DFT results

When the band of the torsion of OH bonded to Si (mixed with the Si-O stretch of OH bonded to Hf and Si; bend of OH bonded to Hf; one mode per cell) at the reacting site before the step O-HfCl2(OH)* + H2O → O-HfCl(OH)2* + HCl (earlier: HfCl4 binds at O-H and loses Cl as HCl, then H2O replaces the grafted group's Cl with OH, releasing HCl) on OH-terminated α-cristobalite SiO$_{2}$(101) with 4.9 single Si-OH groups per nm² (1.6 nm² cell) is calculated with rev-vdW-DF2 (remark: not checked against measurements), the infrared intensity (per cell, field normal to the surface) is 20 km/mol.